crystal, space group, functional, result
cubic Na₆BaBr₈, "Fm3̄m, No. 225", r2SCAN+rVV10, electron effective mass 0.34 m_e
monoclinic RbMnICl₆, "Cm, No. 8", HSE06, calculated band gap 1.25 eV